Calculated properties

Rb2BeF4 [Pnma] / r2SCAN meta-GGA (remark: without LO-TO splitting) / highest Γ-point phonon frequency: 858 cm-1